First-principles data

According to r2SCAN, amorphous InGaZnO4 containing an H_i defect (charge state -1, H forms a hydroxyl on an O with two Ga neighbours (1.85, 2.01 Å), nearest other O 1.5 Å from H) (remark: a learned potential made the glass; this method's wavenumbers just missed their lab check) has a ν_O-H (harmonic) of 2884 cm^-1, an O-H bond length of 1.006 Å and a Bader net charge on hydrogen of 0.63 e.